DFT results

trigonal potassium iron oxide KFe₄O₇ [P312]
functional: r2SCAN
site magnetic moment (max.): 3.56 μB
Js: 0.00 T
absolute value of the spin polarization at EF: 0.0 %
magnetic energy difference ΔE = E_other − EFM (lowest-energy other order): -412 meV per magnetic atom